Simulation summary

threefold-coordinated Ge (three Ge neighbours) with added NH$_2$, close to the interface of GeO$_2$ on Ge(001), 1.4 angstroms inside the germanium from interface 2 | DFT (r2SCAN) (remark: one site in one model; shallow levels aren't counted; a lower structure may be missing; the passivant also bonds to other atoms; its depth differs with its charge) | stable defect charge state q from VBM to CBM of Ge: 0.00 e